We ran r²SCAN on CuYBaSe3 in Cmcm, orthorhombic and found that its density ρ is 5.62 g cm⁻³, its E_compound − E_competing phases is -60 meV per atom and its cohesive energy per atom is 4.79 eV atom⁻¹.
When Sc3As2Te in C2/m is calculated with r²SCAN, the density ρ is 5.17 g cm⁻³, the E_compound − E_competing phases is 40 meV per atom, the cohesive energy per atom is 4.88 eV atom⁻¹ and the total DOS at the Fermi energy is 0.38 per eV per atom.
We ran r²SCAN on CuBiTe2 in P3m1, trigonal and found that its density ρ is 7.39 g cm⁻³, its E_compound − E_competing phases is 39 meV per atom and its cohesive energy per atom is 2.84 eV atom⁻¹.
We ran r²SCAN on ZnCrO4 in Cmcm and found that its density ρ is 4.21 g cm⁻³, its E_compound − E_competing phases is -44 meV per atom and its cohesive energy per atom is 4.49 eV atom⁻¹.